The band of the antisymmetric deformation of CH3 bonded to N (4 modes per cell) at the reacting site after the step O-H* + SiMe2(NMe2)2 → O-SiMe2(NMe2)* + HNMe2 on hydroxylated monoclinic HfO2(-111), with 2.3 terminal OH and 2.3 bridging OH per nm² (1.3 nm² cell) was studied in r²SCAN+rVV10 (remark: such values missed their lab check in r2SCAN+rVV10; the product may have lower forms), where its harmonic wavenumber (intensity-weighted mean) equals 1492 cm-1 and its harmonic wavenumber with D in place of H equals 1074 cm-1.
Within DFT-HSE06, Ge on Zr's site next to a vacancy of O in monoclinic ZrO2 (P21/c) (in its lowest form at each charge) (remark: the supercell may bias an open shell's anisotropy; not checked against measurements) is found to have a transition level above the valence band top at a hydrostatic volume change of -1.5% (0/-1) of 4.202 eV, a transition level above the valence band top at a hydrostatic volume change of +1.5% (0/-1) of 4.184 eV, a transition level above the valence band top at -2% biaxial strain in the (001) plane (0/-1) of 4.347 eV, a transition level above the valence band top at +2% biaxial strain in the (001) plane (0/-1) of 4.145 eV, a transition level above the valence band top at -1% strain under uniaxial stress along [100] (0/-1) of 4.259 eV and a transition level above the valence band top at +1% strain under uniaxial stress along [100] (0/-1) of 4.106 eV.
an O vacancy near the Si(001)/SiO2 boundary (model no. 2) (1.4 Å into the Si from interface 1, total charge 0, reaction: Si-Si + NH3 → Si-NH2 + H-Si) was studied in HISS (remark: one path at one site in one model; the bonds that change differ from those named; may include a change elsewhere in the stack; not checked against measurements), where its energy of the initial state relative to the neutral site alone and NH3 in the gas equals 0.02 eV, its energy of the transition state relative to the neutral site alone and NH3 in the gas equals 1.42 eV and its energy of the final state relative to the neutral site alone and NH3 in the gas equals 0.47 eV.
Within r²SCAN+rVV10, AlN(0001) with 75% of the surface Al atoms terminated by NH2 and 25% by NH3, after replacement of 9.0 NH2/nm² with Br (cell area 1.00 nm²) (remark: a rebuilt layer, which a real surface needn't reach; the polar slab has an unscreened field) is found to have a mean Bader charge before the modification (lifted surface Al bonded to 4 Br of the added atoms) of 2.50 e and a mean Bader charge after the modification (lifted surface Al bonded to 4 Br of the added atoms) of 2.37 e.